Computed values

Ag$_3$F$_6$Na$_3$O$_6$W$_2$ in R$\bar{3}$, no. 148, O monovacancy, in equilibrium with the competing phases the host would decompose into; r2SCAN with HSE06 band edges (remark: further charges may be stable); formation energy with Fermi level at valence band top (charge +2) 0.29 eV; formation energy with Fermi level at valence band top (charge +1) 1.64 eV; formation energy with Fermi level at valence band top (charge 0) 2.88 eV; formation energy with Fermi level at valence band top (charge -1) 5.61 eV; formation energy with Fermi level at valence band top (charge -2) 9.49 eV